DFT results

compound; space group; case; method; remark; result
VTe2; P63mc; at 2 GPa; rev-vdW-DF2+SOC; -; "average DOS within approximately ±0.2 eV of the Fermi level 0.722 states/eV per atom; largest magnitude of the atomic orbital moment μL 0.010 μB"
Ni2Cu3Pt3Al2; Pm; on the lattice of Ni2Cu3Ag3Al2; PBEsol; -; "average DOS within approximately ±0.2 eV of the Fermi level 0.800 states/eV per atom; spin polarisation in the vicinity of the Fermi level -33.57 %; largest on-site spin moment 0.405 μB"
ordered Ta0.5Nb0.5MnNi2; P4/mmm; -1% uniaxial strain along [001]; PBEsol; -; "average DOS within approximately ±0.2 eV of the Fermi level 0.714 states/eV per atom; spin polarisation in the vicinity of the Fermi level -31.17 %; largest on-site spin moment 2.108 μB; E_strained − E_unstrained 1.085 meV/atom; σ (uniaxial, tension positive) -2.423 GPa"
PdPb4; Ccce; -; LDA; doubtful; average DOS within approximately ±0.2 eV of the Fermi level 0.390 states/eV per atom